[r2SCAN+U] CoGe(BO3)2 [#148]: gap slope with pressure = -0.5 meV/GPa, computed gap slope with log volume = 0.09 eV, computed least direct gap slope with log volume = 0.09 eV, log moment slope with log volume = -0.01, hydrostatic bulk modulus = 177 GPa